DFT results

unsupported 6-cation-layer HfO2 (101) slab cleaved from the tetragonal P42/nmc phase, hkl for a 3.6 × 3.6 × 5.2 Å cell, adsorbate-free, 1 Hf → Be substitution + 1 O vacancy per 45 Å² cell, Be in cation layer 1 from the surface / r²SCAN on r²SCAN+rVV10 geometries (remark: the same calculation in r2SCAN+rVV10 missed its lab check; the doped film is only metastable; the doped film is only metastable with the dopants in the middle) / segregation energy from the film's middle (negative if favorable) -2.098 eV per Be